Simulation summary

* tetragonal Ca4LaSe5 (I4/mmm), neutral calcium vacancy (VCa) (site 2 of 2), supercell size: 30 atoms, reference: pure elements: DFT-HSE06 (remark: doubtful: it includes the strain energy of another functional's geometry) formation energy 2.19 eV
* rhombohedral Cd5Zn3Se6Te2 (R3m), neutral cadmium-on-tellurium antisite (CdTe) (next to 4 Cd), supercell size: 48 atoms, reference: pure elements: DFT-PBEsol (remark: doubtful: it relaxed to a cell whose proportions differ from the given one's by over 8%) formation energy 2.07 eV
* Sn4S3Se3Te2 (Pm), neutral Sn-on-Te antisite (site 2 of 2), 24-atom cell, from the pure elements: SOGGA11 (remark: doubtful: it includes the strain energy of another functional's geometry) formation energy 0.83 eV
* Hf2NiAl3 (R-3m), neutral Hf vacancy, 24-atom cell, from the pure elements: PET-OMat-S (machine-learned potential) formation energy 2.52 eV
* tetragonal Ca2Ir3PdGe4 (P-4m2), neutral iridium vacancy (VIr) (4-fold site), supercell size: 30 atoms, reference: pure elements: SevenNet-l3i5 (machine-learned potential) formation energy 0.86 eV
* monoclinic Pb4Cd3S7 (Cm), neutral interstitial hydrogen atom (H(i)), supercell size: 42 atoms, reference: pure elements: BEEF-vdW (remark: doubtful: it includes the strain energy of another functional's geometry) formation energy 1.78 eV
* tetragonal PtPd12Sn3 (P4/mmm), neutral palladium vacancy (VPd) (site 1 of 5), supercell size: 32 atoms, reference: pure elements: PET-MAD-S 1.6+D3(BJ) (machine-learned potential) formation energy 1.81 eV
* orthorhombic Sc5Si2Sb (Fmmm), neutral scandium vacancy (VSc) (4-fold site), supercell size: 32 atoms, reference: pure elements: DFT-PBEsol formation energy 1.77 eV
* Ga2AlN2P (P63mc), neutral Al vacancy, 36-atom cell, from the pure elements: DFT-PBEsol formation energy 4.69 eV
* C15 ZrMo2, neutral zirconium vacancy (VZr), Zr-rich environment, 24 atoms per supercell: DFT-PBEsol formation energy 5.67 eV
* orthorhombic TaW3Se8 (Imm2), neutral tungsten-on-selenium antisite (WSe) (site 1 of 4), supercell size: 24 atoms, reference: pure elements: MACE-MPA-0 (machine-learned potential) (remark: doubtful: it includes the strain energy of another functional's geometry) formation energy 5.10 eV
* monoclinic ordered Ga0.375Al0.625As (Cm), neutral interstitial gallium (Ga(i)), supercell size: 64 atoms, reference: pure elements: PET-OMAD-S (machine-learned potential) formation energy 1.81 eV
* orthorhombic Y3Si (Pnma), neutral yttrium vacancy (VY) (14-fold site), Y-rich environment, 32 atoms per supercell: DFT-PBEsol formation energy 2.70 eV
* RbZn2BO3Br2 (R32), neutral Zn-on-Br antisite, 36-atom cell, from the pure elements: DFT-PBEsol formation energy 4.60 eV
* orthorhombic Mg2RhIn3 (Pmma), neutral magnesium-on-indium antisite (MgIn) (8-fold site), supercell size: 24 atoms, reference: pure elements: PET-OMat-S (machine-learned potential) formation energy -0.06 eV
* monoclinic MgCd2SeTe2 (Cm), neutral selenium vacancy (VSe) (next to 2 Cd and 2 Mg), supercell size: 36 atoms, reference: pure elements: PET-MAD-S 1.6 (machine-learned potential) formation energy 3.73 eV
* orthorhombic Fe5Ni3 (Cmmm), neutral iron-on-nickel antisite (FeNi) (next to 8 Fe and 4 Ni), Ni-rich environment, 32 atoms per supercell: PET-OMat-S (machine-learned potential) formation energy 0.40 eV
* monoclinic ordered Hf0.5Ti0.5S2 (P2_1/m), neutral interstitial sulfur (S(i)), supercell size: 36 atoms, reference: pure elements: rVV10 formation energy 0.93 eV
* hexagonal Cu3Ge (P6_3/mmc), neutral germanium vacancy (VGe), Cu-rich environment, 24 atoms per supercell: DFT-HSE06 (remark: doubtful: it includes the strain energy of another functional's geometry) formation energy 0.74 eV
* cubic CuF3 (Im-3), neutral fluorine vacancy (VF), F-rich environment, 32 atoms per supercell: DFT-PBEsol formation energy 1.34 eV
* orthorhombic Pt2Pd5Al (Pbam), neutral palladium-on-aluminum antisite (PdAl), supercell size: 32 atoms, reference: pure elements: PET-OMat-S (machine-learned potential) formation energy 2.64 eV
* Hf4ZrSTe9, neutral hafnium vacancy (VHf) (site 2 of 4) in a sheet, supercell size: 30 atoms, reference: pure elements: DFT-PBEsol (remark: doubtful: the cell, or its vacuum, may be too small for this result) formation energy 4.19 eV
* tetragonal Ag6ZnGa (P4/mmm), neutral zinc vacancy (VZn), supercell size: 32 atoms, reference: pure elements: DFT-r2SCAN formation energy 0.72 eV
* orthorhombic Y3Ru2Al9 (Immm), neutral aluminum vacancy (VAl) (10-fold site), supercell size: 42 atoms, reference: pure elements: DFT-HSE06 (remark: doubtful: it includes the strain energy of another functional's geometry) formation energy 2.24 eV
* trigonal Sr3VSi2O8 (P-3m1), neutral strontium vacancy (Vac(Sr)) (23-fold site), supercell size: 42 atoms, reference: pure elements: DFT-PBEsol (remark: doubtful: the cell's symmetry or starting geometry may have kept it from a lower structure) formation energy 2.31 eV
* PtNiSb4 (P2/m), neutral Pt-on-Sb antisite (next to 2 Ni, 1 Pt and 1 Sb), 24-atom cell, from the pure elements: AM05 (remark: doubtful: it includes the strain energy of another functional's geometry) formation energy 1.49 eV
* monoclinic Mo2Ru3Si3Ge2 (P2/m), neutral molybdenum vacancy (VMo), supercell size: 30 atoms, reference: pure elements: DFT-r2SCAN formation energy 0.50 eV
* tetragonal YScAgCu (P4mm), neutral silver-on-yttrium antisite (AgY), supercell size: 32 atoms, reference: pure elements: PET-MAD-S 1.6 (machine-learned potential) formation energy 0.56 eV
* filled skutterudite Co4SnSb12, neutral antimony-on-cobalt antisite (SbCo), supercell size: 34 atoms, reference: pure elements: DFT-HSE06 (remark: doubtful: it includes the strain energy of another functional's geometry) formation energy 2.69 eV
* tetragonal MgLaPtGe2 (I-4m2), neutral germanium vacancy (VGe), supercell size: 25 atoms, reference: pure elements: SevenNet-0 (machine-learned potential) formation energy 0.72 eV
* Ir2Rh9Co (P4/mmm), neutral B interstitial, 48-atom cell, from the pure elements: DFT-PBEsol (remark: not the ground state) formation energy -0.13 eV
* trigonal Mg2Tl (P31m), neutral thallium vacancy (VTl) (site 1 of 2), Mg-rich environment, 54 atoms per supercell: DFT-HSE06 (remark: doubtful: it includes the strain energy of another functional's geometry) formation energy 0.58 eV